## amorphous In-Ga-O with In:Ga = 1:1, O atom (neighbours Ga at 1.87 Å (which has 4 O), In at 2.04 Å (4 O), In at 2.20 Å (4 O); 2.53 Å from the defect) at an O vacancy (charge 0; the missing O was bonded to 3 In; nearest metals In at 1.8 Å, In at 2.0 Å, In at 2.0 Å, Ga at 3.2 Å and In at 3.6 Å)
r2SCAN with a full core hole results
remark: such values missed their lab check; a learned potential made the glass
O K-edge XANES onset shift (same atom, with defect minus without): -0.19 eV
O K-edge XAS centroid shift vs. the same atom in the defect-free structure: -0.06 eV

## amorphous form of InGaZnO$_4$, O atom (neighbours Zn at 1.94 Å (which has 4 O), Zn at 2.04 Å (4 O), In at 2.16 Å (5 O), In at 2.17 Å (6 O); 3.98 Å from the defect) at an O vacancy (charge 0; the missing O was bonded to 1 In, 1 Ga and 1 Zn; nearest metals Zn at 1.6 Å, Ga at 1.9 Å, In at 1.9 Å, Ga at 2.6 Å and Ga at 3.0 Å)
r2SCAN with a full core hole results
remark: such values missed their lab check; a learned potential made the glass
O K-edge XANES onset shift (same atom, with defect minus without): 0.13 eV
O K-edge XAS centroid shift vs. the same atom in the defect-free structure: 0.08 eV

## amorphous phase of In-Ga-Zn-O with 5:1:3 cation stoichiometry, O atom (neighbours Zn at 2.08 Å (which has 4 O), In at 2.14 Å (5 O), In at 2.15 Å (5 O), In at 2.28 Å (6 O); 2.69 Å from the defect) at an O vacancy (charge 0; the missing O was bonded to 2 In and 2 Zn; nearest metals In at 1.4 Å, Zn at 1.8 Å, Zn at 2.6 Å, In at 2.6 Å and Zn at 3.1 Å)
r2SCAN with half a core hole results
remark: such values missed their lab check; a learned potential made the glass
O K-edge XANES onset shift (same atom, with defect minus without): -0.18 eV
O K-edge XAS centroid shift vs. the same atom in the defect-free structure: -0.20 eV

## amorphous In-Ga-Zn oxide (In:Ga:Zn = 1:3:2), O atom (of a hydroxyl; neighbours Ga at 2.05 Å (which has 5 O), In at 2.28 Å (5 O), In at 2.34 Å (6 O); H at 0.991 Å; 0.99 Å from the defect) at interstitial H (charge +1; as a hydroxyl; nearest metals Ga at 2.4 Å, Zn at 2.6 Å, In at 2.6 Å, Ga at 2.7 Å and Zn at 2.9 Å)
r2SCAN with a full core hole results
remark: such values missed their lab check; a learned potential made the glass
O K-edge XANES onset shift (same atom, with defect minus without): 1.61 eV
O K-edge XAS centroid shift vs. the same atom in the defect-free structure: 0.73 eV

## amorphous In-Ga-Zn oxide (In:Ga:Zn = 1:1:4), O atom (neighbours Zn at 2.01 Å (which has 4 O), Zn at 2.02 Å (4 O), Zn at 2.05 Å (4 O), Zn at 2.07 Å (4 O); 1.93 Å from the defect) at an O vacancy (charge +2; the missing O was bonded to 4 Zn; nearest metals Zn at 2.0 Å, Zn at 2.1 Å, Zn at 2.2 Å, Zn at 2.8 Å and Zn at 3.3 Å)
r2SCAN with a full core hole results
remark: such values missed their lab check; a learned potential made the glass
O K-edge XANES onset shift (same atom, with defect minus without): -0.18 eV
O K-edge XAS centroid shift vs. the same atom in the defect-free structure: 0.08 eV

## amorphous form of Ga$_2$O$_3$, O atom (neighbours Ga at 1.87 Å (which has 4 O), Ga at 1.88 Å (5 O), Ga at 1.89 Å (4 O); 2.4 Å from the defect) at an O vacancy (charge 0; the missing O was bonded to 4 Ga; nearest metals Ga at 1.5 Å, Ga at 1.8 Å, Ga at 2.3 Å, Ga at 2.3 Å and Ga at 3.4 Å)
r2SCAN with half a core hole results
remark: such values missed their lab check; a learned potential made the glass
O K-edge XANES onset shift (same atom, with defect minus without): -0.09 eV
O K-edge XAS centroid shift vs. the same atom in the defect-free structure: -0.31 eV

## amorphous phase of In-Ga-Zn-O with 1:1:2 cation stoichiometry, O atom (neighbours Zn at 1.94 Å (which has 4 O), Ga at 1.98 Å (4 O), In at 2.24 Å (5 O), In at 2.32 Å (6 O); 2.32 Å from the defect) at an O vacancy (charge +2; the missing O was bonded to 2 Ga and 1 Zn; nearest metals Ga at 2.1 Å, Zn at 2.4 Å, Zn at 3.1 Å, Ga at 3.2 Å and Zn at 3.5 Å)
LAK with a full core hole on r2SCAN geometries results
remark: such values missed their lab check; a learned potential made the glass
O K-edge XANES onset shift (same atom, with defect minus without): 0.16 eV
O K-edge XAS centroid shift vs. the same atom in the defect-free structure: -0.23 eV

## amorphous In-Ga-Zn oxide (In:Ga:Zn = 10:1:1), O atom (neighbours Zn at 1.94 Å (which has 4 O), Ga at 1.99 Å (5 O), In at 2.19 Å (6 O), In at 2.37 Å (6 O); 1.52 Å from the defect) at an O vacancy (charge +2; the missing O was bonded to 3 In and 1 Zn; nearest metals Zn at 2.1 Å, In at 2.2 Å, In at 2.3 Å, In at 2.3 Å and Ga at 3.4 Å)
r2SCAN with half a core hole results
remark: such values missed their lab check; a learned potential made the glass
O K-edge XANES onset shift (same atom, with defect minus without): 0.28 eV
O K-edge XAS centroid shift vs. the same atom in the defect-free structure: -0.38 eV

## amorphous phase of In-Ga-Zn-O with 2:1:1 cation stoichiometry, O atom (of a hydroxyl; neighbours Zn at 2.04 Å (which has 4 O), In at 2.14 Å (6 O), Ga at 2.18 Å (5 O); H at 1.022 Å; 1.02 Å from the defect) at interstitial H (charge +1; as a hydroxyl; nearest metals Zn at 2.4 Å, Ga at 2.5 Å, In at 2.6 Å, In at 2.7 Å and In at 2.7 Å)
r2SCAN with a full core hole results
remark: such values missed their lab check; a learned potential made the glass
O K-edge XANES onset shift (same atom, with defect minus without): 1.72 eV
O K-edge XAS centroid shift vs. the same atom in the defect-free structure: 0.88 eV

## amorphous In-Zn-O with In:Zn = 1:3, O atom (neighbours Zn at 1.95 Å (which has 4 O), Zn at 2.01 Å (4 O), Zn at 2.01 Å (3 O), In at 2.08 Å (5 O); 2.77 Å from the defect) at an O vacancy (charge 0; the missing O was bonded to 1 In and 3 Zn; nearest metals Zn at 1.6 Å, Zn at 1.8 Å, In at 1.9 Å, Zn at 3.1 Å and Zn at 3.2 Å)
r2SCAN with half a core hole results
remark: such values missed their lab check; a learned potential made the glass; it may ionize in a larger cell
O K-edge XANES onset shift (same atom, with defect minus without): -0.16 eV
O K-edge XAS centroid shift vs. the same atom in the defect-free structure: -0.06 eV

## amorphous form of In$_2$O$_3$, O atom (neighbours In at 2.11 Å (which has 5 O), In at 2.26 Å (5 O), In at 2.26 Å (5 O), In at 2.62 Å (6 O); 2.75 Å from the defect) at an O vacancy (charge 0; the missing O was bonded to 3 In; nearest metals In at 1.5 Å, In at 2.0 Å, In at 2.3 Å, In at 3.4 Å and In at 3.6 Å)
r2SCAN with a full core hole results
remark: such values missed their lab check; a learned potential made the glass; it may ionize in a larger cell
O K-edge XANES onset shift (same atom, with defect minus without): -0.24 eV
O K-edge XAS centroid shift vs. the same atom in the defect-free structure: 0.01 eV

## amorphous phase of In-Ga-Zn-O with 2:1:2 cation stoichiometry, O atom (neighbours In at 2.13 Å (which has 5 O), In at 2.20 Å (6 O), In at 2.22 Å (5 O), In at 2.52 Å (6 O); 2.34 Å from the defect) at an O vacancy (charge +2; the missing O was bonded to 3 In and 1 Zn; nearest metals In at 2.1 Å, Zn at 2.1 Å, In at 2.3 Å, In at 2.7 Å and In at 3.3 Å)
r2SCAN with half a core hole results
remark: such values missed their lab check; a learned potential made the glass
O K-edge XANES onset shift (same atom, with defect minus without): -0.14 eV
O K-edge XAS centroid shift vs. the same atom in the defect-free structure: 0.16 eV

## amorphous In-Ga-Zn oxide (In:Ga:Zn = 1:2:1), O atom (neighbours Ga at 1.85 Å (which has 4 O), Ga at 1.99 Å (5 O), In at 2.24 Å (6 O), In at 2.47 Å (6 O); 2.54 Å from the defect) at an O vacancy (charge +2; the missing O was bonded to 1 In and 2 Ga; nearest metals Ga at 2.1 Å, In at 2.4 Å, Ga at 2.5 Å, Ga at 3.2 Å and Ga at 3.4 Å)
LAK with a full core hole on r2SCAN geometries results
remark: such values missed their lab check; a learned potential made the glass
O K-edge XANES onset shift (same atom, with defect minus without): -0.04 eV
O K-edge XAS centroid shift vs. the same atom in the defect-free structure: 0.03 eV

## amorphous phase of In-Ga-Zn-O with 4:2:3 cation stoichiometry, O atom (neighbours Ga at 1.82 Å (which has 4 O), Zn at 2.04 Å (3 O), In at 2.10 Å (5 O); 2.38 Å from the defect) at an O vacancy (charge +2; the missing O was bonded to 2 In, 1 Ga and 1 Zn; nearest metals Zn at 1.8 Å, Ga at 2.5 Å, In at 2.6 Å, In at 2.7 Å and Zn at 3.5 Å)
r2SCAN with a full core hole results
remark: such values missed their lab check; a learned potential made the glass; the structure isn't a minimum in HSE06
O K-edge XANES onset shift (same atom, with defect minus without): 0.83 eV
O K-edge XAS centroid shift vs. the same atom in the defect-free structure: 0.07 eV

## amorphous phase of In-Ga-Zn-O with 3:1:1 cation stoichiometry, O atom (neighbours Ga at 1.89 Å (which has 4 O), Zn at 1.97 Å (3 O), Zn at 2.09 Å (5 O), In at 2.16 Å (5 O); 2.58 Å from the defect) at an O vacancy (charge +2; the missing O was bonded to 2 In and 2 Zn; nearest metals In at 2.2 Å, In at 2.3 Å, Zn at 2.4 Å, Zn at 2.8 Å and Zn at 3.0 Å)
r2SCAN with half a core hole results
remark: such values missed their lab check; a learned potential made the glass
O K-edge XANES onset shift (same atom, with defect minus without): -0.19 eV
O K-edge XAS centroid shift vs. the same atom in the defect-free structure: -0.14 eV

## amorphous In-Ga-Zn oxide (In:Ga:Zn = 4:1:1), O atom (of a hydroxyl; neighbours In at 2.13 Å (which has 5 O), In at 2.25 Å (6 O), In at 2.53 Å (6 O); H at 0.978 Å; 0.98 Å from the defect) at interstitial H (charge +1; as a hydroxyl; nearest metals In at 2.4 Å, In at 2.6 Å, In at 2.7 Å, Zn at 2.7 Å and In at 3.1 Å)
r2SCAN with half a core hole results
remark: such values missed their lab check; a learned potential made the glass
O K-edge XANES onset shift (same atom, with defect minus without): 2.33 eV
O K-edge XAS centroid shift vs. the same atom in the defect-free structure: 1.50 eV